Simulation summary

- anatase TiO2 with 1 Si for Ti in 8 formula units, (101) film at 0% biaxial strain, space group P-42m, the ideal anatase cell's axes: r2SCAN+rVV10 (remark: not checked against measurements) lattice constant a 3.731 Å, lattice constant b 3.731 Å, lattice constant c 9.452 Å, volume per formula unit 32.90 Å³